optB88-vdW//rev-vdW-DF2 run on reaction Co(acac)2* → Co(acac)* + acac* on Si-terminated CoSi2(111) precovered with 16.1 Si per nm², 1.49 nm² cell, acac: acetylacetonate (remark: the same calculation in rev-vdW-DF2 missed its lab check on clean surfaces' barriers; the barrier may be too high, as the path starts above the reactants' lowest state; the program warned about an electronic state) finished: ETS − EIS, with the adsorbed reactant as initial state = 0.96 eV, Ea,app (from the gas-phase reactant) = -1.21 eV, ETS(covered) − ETS(clean), both relative to the gas phase = 0.13 eV